{"compound": "rhombohedral Sc₄Ru₂CuIn", "space_group": "R-3m, #166", "method": "r2SCAN", "ratio of absorption cross-section to particle volume for a small sphere suspended in water at wavelengths of 400 to 700 nm [μm²/μm³]": 16, "ratio of absorption cross-section to particle volume for a small sphere suspended in water at wavelengths of 700 to 1350 nm [μm²/μm³]": 8.4}
{"compound": "hexagonal LaWGe₃", "space_group": "P6₃/mmc, #194", "method": "r2SCAN", "ratio of absorption cross-section to particle volume for a small sphere suspended in water at wavelengths of 400 to 700 nm [μm²/μm³]": 8.4, "ratio of absorption cross-section to particle volume for a small sphere suspended in water at wavelengths of 700 to 1350 nm [μm²/μm³]": 5.1}
{"compound": "tetragonal BaSrBiF₂", "space_group": "I4mm, #107", "method": "r2SCAN+rVV10", "ratio of absorption cross-section to particle volume for a small sphere suspended in water at wavelengths of 400 to 700 nm [μm²/μm³]": 22, "ratio of absorption cross-section to particle volume for a small sphere suspended in water at wavelengths of 700 to 1350 nm [μm²/μm³]": 18}
{"compound": "tetragonal Y₅Bi₄As", "space_group": "I4/mmm, #139", "method": "r2SCAN+rVV10", "ratio of absorption cross-section to particle volume for a small sphere suspended in water at wavelengths of 400 to 700 nm [μm²/μm³]": 12, "ratio of absorption cross-section to particle volume for a small sphere suspended in water at wavelengths of 700 to 1350 nm [μm²/μm³]": 4.2}
{"compound": "AuGaSn2", "space_group": "R3m", "method": "r2SCAN", "ratio of absorption cross-section to particle volume for a small sphere suspended in water at wavelengths of 400 to 700 nm [μm²/μm³]": 9.6, "ratio of absorption cross-section to particle volume for a small sphere suspended in water at wavelengths of 700 to 1350 nm [μm²/μm³]": 2.3}
{"compound": "Y4Cu3Ga", "space_group": "R-3m", "method": "r2SCAN", "ratio of absorption cross-section to particle volume for a small sphere suspended in water at wavelengths of 400 to 700 nm [μm²/μm³]": 19, "ratio of absorption cross-section to particle volume for a small sphere suspended in water at wavelengths of 700 to 1350 nm [μm²/μm³]": 8.9}
{"compound": "tetragonal La₂Pd₄Ga₃Sn", "space_group": "P-4m2, #115", "method": "r2SCAN", "ratio of absorption cross-section to particle volume for a small sphere suspended in water at wavelengths of 400 to 700 nm [μm²/μm³]": 28, "ratio of absorption cross-section to particle volume for a small sphere suspended in water at wavelengths of 700 to 1350 nm [μm²/μm³]": 4.8}
{"compound": "TaW14Mo", "space_group": "Cmmm", "method": "r2SCAN", "ratio of absorption cross-section to particle volume for a small sphere suspended in water at wavelengths of 400 to 700 nm [μm²/μm³]": 11, "ratio of absorption cross-section to particle volume for a small sphere suspended in water at wavelengths of 700 to 1350 nm [μm²/μm³]": 4.9}
{"compound": "hexagonal Pr₇Ni₃", "space_group": "P6₃mc, #186", "method": "r2SCAN", "ratio of absorption cross-section to particle volume for a small sphere suspended in water at wavelengths of 400 to 700 nm [μm²/μm³]": 16, "ratio of absorption cross-section to particle volume for a small sphere suspended in water at wavelengths of 700 to 1350 nm [μm²/μm³]": 4.6}
{"compound": "orthorhombic Ag₂Au₂Zn₇", "space_group": "Imm2, #44", "method": "r2SCAN", "ratio of absorption cross-section to particle volume for a small sphere suspended in water at wavelengths of 400 to 700 nm [μm²/μm³]": 12, "ratio of absorption cross-section to particle volume for a small sphere suspended in water at wavelengths of 700 to 1350 nm [μm²/μm³]": 3.5}
{"compound": "tetragonal Ba₂Pd₄Ge₃Sb", "space_group": "P-4m2, #115", "method": "r2SCAN", "ratio of absorption cross-section to particle volume for a small sphere suspended in water at wavelengths of 400 to 700 nm [μm²/μm³]": 29, "ratio of absorption cross-section to particle volume for a small sphere suspended in water at wavelengths of 700 to 1350 nm [μm²/μm³]": 5.1}
{"compound": "hexagonal Y₃Pd₂AgIn₃", "space_group": "P-62m, #189", "method": "r2SCAN", "ratio of absorption cross-section to particle volume for a small sphere suspended in water at wavelengths of 400 to 700 nm [μm²/μm³]": 17, "ratio of absorption cross-section to particle volume for a small sphere suspended in water at wavelengths of 700 to 1350 nm [μm²/μm³]": 4.6}
{"compound": "monoclinic Ba₃Ni₂P₄", "space_group": "C2/m, #12", "method": "r2SCAN", "ratio of absorption cross-section to particle volume for a small sphere suspended in water at wavelengths of 400 to 700 nm [μm²/μm³]": 18, "ratio of absorption cross-section to particle volume for a small sphere suspended in water at wavelengths of 700 to 1350 nm [μm²/μm³]": 12}
{"compound": "rhombohedral SrCa₂Zn₂Ga₂", "space_group": "R-3m, #166", "method": "r2SCAN", "ratio of absorption cross-section to particle volume for a small sphere suspended in water at wavelengths of 400 to 700 nm [μm²/μm³]": 22, "ratio of absorption cross-section to particle volume for a small sphere suspended in water at wavelengths of 700 to 1350 nm [μm²/μm³]": 4.3}
{"compound": "cubic Sr₂FeAlO₆", "space_group": "Fm-3m, #225", "method": "r2SCAN+U", "ratio of absorption cross-section to particle volume for a small sphere suspended in water at wavelengths of 400 to 700 nm [μm²/μm³]": 24, "ratio of absorption cross-section to particle volume for a small sphere suspended in water at wavelengths of 700 to 1350 nm [μm²/μm³]": 3.3}
{"compound": "Ba4IrSe", "space_group": "C2/m", "method": "r2SCAN+rVV10", "ratio of absorption cross-section to particle volume for a small sphere suspended in water at wavelengths of 400 to 700 nm [μm²/μm³]": 18, "ratio of absorption cross-section to particle volume for a small sphere suspended in water at wavelengths of 700 to 1350 nm [μm²/μm³]": 14}
{"compound": "orthorhombic Pd₂Pt₅Bi", "space_group": "Pbam, #55", "method": "r2SCAN", "ratio of absorption cross-section to particle volume for a small sphere suspended in water at wavelengths of 400 to 700 nm [μm²/μm³]": 14, "ratio of absorption cross-section to particle volume for a small sphere suspended in water at wavelengths of 700 to 1350 nm [μm²/μm³]": 3.3}
{"compound": "orthorhombic Ca₂CuAg₃", "space_group": "Fmmm, #69", "method": "r2SCAN", "ratio of absorption cross-section to particle volume for a small sphere suspended in water at wavelengths of 400 to 700 nm [μm²/μm³]": 30, "ratio of absorption cross-section to particle volume for a small sphere suspended in water at wavelengths of 700 to 1350 nm [μm²/μm³]": 8.0}
{"compound": "tetragonal Sr₂Pt₄AuGe₃", "space_group": "P-4m2, #115", "method": "r2SCAN", "ratio of absorption cross-section to particle volume for a small sphere suspended in water at wavelengths of 400 to 700 nm [μm²/μm³]": 24, "ratio of absorption cross-section to particle volume for a small sphere suspended in water at wavelengths of 700 to 1350 nm [μm²/μm³]": 6.3}
{"compound": "tetragonal BaAg₂Al₂", "space_group": "I4/mmm, #139", "method": "r2SCAN", "ratio of absorption cross-section to particle volume for a small sphere suspended in water at wavelengths of 400 to 700 nm [μm²/μm³]": 24, "ratio of absorption cross-section to particle volume for a small sphere suspended in water at wavelengths of 700 to 1350 nm [μm²/μm³]": 4.4}
{"compound": "tetragonal La₂Pd₄CuGe₃", "space_group": "P-4m2, #115", "method": "r2SCAN", "ratio of absorption cross-section to particle volume for a small sphere suspended in water at wavelengths of 400 to 700 nm [μm²/μm³]": 23, "ratio of absorption cross-section to particle volume for a small sphere suspended in water at wavelengths of 700 to 1350 nm [μm²/μm³]": 7.5}
{"compound": "tetragonal TiFeGa₂", "space_group": "P4/mmm, #123", "method": "r2SCAN", "ratio of absorption cross-section to particle volume for a small sphere suspended in water at wavelengths of 400 to 700 nm [μm²/μm³]": 15, "ratio of absorption cross-section to particle volume for a small sphere suspended in water at wavelengths of 700 to 1350 nm [μm²/μm³]": 5.0}
{"compound": "rhombohedral Fe₂Co₃", "space_group": "R-3m, #166", "method": "r2SCAN", "ratio of absorption cross-section to particle volume for a small sphere suspended in water at wavelengths of 400 to 700 nm [μm²/μm³]": 14, "ratio of absorption cross-section to particle volume for a small sphere suspended in water at wavelengths of 700 to 1350 nm [μm²/μm³]": 5.9}
{"compound": "Ba2AuGa3Ge4", "space_group": "P-4m2", "method": "r2SCAN", "ratio of absorption cross-section to particle volume for a small sphere suspended in water at wavelengths of 400 to 700 nm [μm²/μm³]": 13, "ratio of absorption cross-section to particle volume for a small sphere suspended in water at wavelengths of 700 to 1350 nm [μm²/μm³]": 5.2}